Calculated properties

Calculations on Li4Ra3P4 (Immm) with r²SCAN yield a nearest neighbours (P–P) of 2.26 Å, a nearest neighbours (Li–P) of 2.74 Å, a nearest neighbours (Li–Ra) of 3.29 Å and a nearest neighbours (Ra–P) of 3.33 Å. Calculations on Ba3Rh(BO3)3 (R-3) with r²SCAN yield an electrons per atom (filled shells, O 2p) of 5.1 and a band centre from the valence band top (filled shells, O 2p) of -3.67 eV.